Computed values

Crystal & Symmetry & System & Method & Remark & Result \\
\hline
HfSnGeSi3N8 & No. 6 & - & PET-OMAD-S (machine-learned potential) & doubtful: the cell and its end members may not have kept one structure & E_mix (ref. Sn2GeSi3N8 and Hf2GeSi3N8, both Pm) 7.909 meV atom⁻¹ \\
Mg3STe2(11-20) & No. 156 & 6.5 Å thin film & SevenNet-l3i5 (machine-learned potential) & - & surface energy per unit area 0.31 J m⁻² \\